Simulation summary

* Sr2LaIr6Si6 (Fmmm, orthorhombic): PET-OMAD-S (machine-learned potential) shear modulus (VRH average) 92.60 GPa, Hill Young's modulus E_H 224.6 GPa, highest zone-center phonon frequency of the computed cell 400.2 cm⁻¹, SrIr2Si2–LaIr2Si2 mixing energy (I4/mmm endmembers as reference) 1.320 meV/atom, Hill-averaged Poisson ratio 0.212, longitudinal wave velocity of the polycrystalline aggregate 4.933 km s⁻¹
* RbAlSe2 (C2/c, monoclinic): PET-MAD-S 1.6+D3(BJ) (machine-learned potential) shear modulus (VRH average) 9.77 GPa, Hill Young's modulus E_H 24.91 GPa, highest zone-center phonon frequency of the computed cell 454.6 cm⁻¹, Hill-averaged Poisson ratio 0.274, longitudinal wave velocity of the polycrystalline aggregate 2.931 km s⁻¹, v_t (polycrystal) 1.635 km s⁻¹
* Sc3RuAg2 (P4/mmm): PET-OMAD-S (machine-learned potential) shear modulus (VRH average) 43.43 GPa, Hill Young's modulus E_H 113.6 GPa, C11 167.4 GPa, C12 62.36 GPa, C13 76.80 GPa, C33 125.1 GPa
* PdTaF6 (C2/m): rVV10 shear modulus (VRH average) 9.65 GPa, Hill Young's modulus E_H 25.52 GPa, Hill-averaged Poisson ratio 0.322
* Pt3ZnPb2 (Cmcm, orthorhombic): SevenNet-l3i5 (machine-learned potential) (remark: doubtful: it relaxed to a cell whose proportions differ from the given one's by over 8%) shear modulus (VRH average) 24.83 GPa, Hill Young's modulus E_H 68.49 GPa, highest zone-center phonon frequency of the computed cell 219.5 cm⁻¹, Hill-averaged Poisson ratio 0.379, longitudinal wave velocity of the polycrystalline aggregate 3.005 km s⁻¹, v_t (polycrystal) 1.326 km s⁻¹
* Cu8Au (Immm, orthorhombic): EAM (force field) shear modulus (VRH average) 26.75 GPa, Hill Young's modulus E_H 74.40 GPa, highest zone-center phonon frequency of the computed cell 232.4 cm⁻¹, Hill-averaged Poisson ratio 0.391, longitudinal wave velocity of the polycrystalline aggregate 3.781 km s⁻¹, v_t (polycrystal) 1.602 km s⁻¹
* ZrTi7Au2Ag2 (I4mm, tetragonal): PET-OMat-S (machine-learned potential) shear modulus (VRH average) 44.99 GPa, Hill Young's modulus E_H 119.1 GPa, highest zone-center phonon frequency of the computed cell 291.2 cm⁻¹, Zr4AuAg–Ti4AuAg mixing energy (P4/mmm endmembers as reference) 11.81 meV/atom, Hill-averaged Poisson ratio 0.324, longitudinal wave velocity of the polycrystalline aggregate 4.633 km s⁻¹
* Ta5Ru6Pt (Immm, orthorhombic): MACE-MPA-0 (machine-learned potential) shear modulus (VRH average) 108.5 GPa, Hill Young's modulus E_H 287.3 GPa, Hill-averaged Poisson ratio 0.323, longitudinal wave velocity of the polycrystalline aggregate 5.275 km s⁻¹, v_t (polycrystal) 2.696 km s⁻¹, Debye temperature from elastic constants 358.3 K
* CsKPtTe2 (Imm2, orthorhombic): DFT-r2SCAN shear modulus (VRH average) 7.11 GPa, Hill Young's modulus E_H 19.38 GPa, Hill-averaged Poisson ratio 0.364, longitudinal wave velocity of the polycrystalline aggregate 2.412 km s⁻¹, v_t (polycrystal) 1.117 km s⁻¹, Debye temperature from elastic constants 113.1 K
* MgPt4Pd4 (I4/mmm, tetragonal): EAM (force field) shear modulus (VRH average) 49.08 GPa, Hill Young's modulus E_H 135.6 GPa, C11 246.3 GPa, C12 132.2 GPa, C13 177.4 GPa, C33 261.2 GPa
* Nb2Co2SiGe (P-4m2): MACE-MPA-0 (machine-learned potential) shear modulus (VRH average) 81.56 GPa, Hill Young's modulus E_H 215.0 GPa, NbCoGe–NbCoSi mixing energy (F-43m endmembers as reference) 3.833 meV/atom, Hill-averaged Poisson ratio 0.318, longitudinal wave velocity of the polycrystalline aggregate 6.507 km s⁻¹, v_t (polycrystal) 3.362 km s⁻¹
* RbCdSbBr3Cl3 (P1): DFT-PBEsol shear modulus (VRH average) 4.44 GPa, Hill Young's modulus E_H 11.93 GPa, highest zone-center phonon frequency of the computed cell 227.8 cm⁻¹, RbCdSbCl6–RbCdSbBr6 mixing energy (P312 endmembers as reference) -0.281 meV/atom, Hill-averaged Poisson ratio 0.343, longitudinal wave velocity of the polycrystalline aggregate 2.282 km s⁻¹
* ordered TaW0.2Mo0.8 (P4/mmm, tetragonal): EAM (force field) shear modulus (VRH average) 89.82 GPa, Hill Young's modulus E_H 237.4 GPa, C11 319.8 GPa, C12 173.0 GPa, C13 173.3 GPa, C33 320.3 GPa
* CuSbSe (Pnma, orthorhombic): DFT-PBEsol shear modulus (VRH average) 21.31 GPa, Hill Young's modulus E_H 57.18 GPa, Hill-averaged Poisson ratio 0.341, longitudinal wave velocity of the polycrystalline aggregate 3.823 km s⁻¹, v_t (polycrystal) 1.877 km s⁻¹, Debye temperature from elastic constants 217.0 K
* Mg4Hf3ZrRh4Ga4 (P-43m, cubic): PET-OMat-S (machine-learned potential) shear modulus (VRH average) 41.66 GPa, Hill Young's modulus E_H 111.7 GPa, highest zone-center phonon frequency of the computed cell 278.5 cm⁻¹, MgHfRhGa–MgZrRhGa mixing energy (F-43m endmembers as reference) -0.874 meV/atom, Hill-averaged Poisson ratio 0.341, longitudinal wave velocity of the polycrystalline aggregate 4.483 km s⁻¹
* MoSi7C8 (P3m1, trigonal): PET-OMAD-S (machine-learned potential) shear modulus (VRH average) 134.7 GPa, Hill Young's modulus E_H 333.8 GPa, C11 418.4 GPa, C12 118.9 GPa, C13 90.35 GPa, C33 487.2 GPa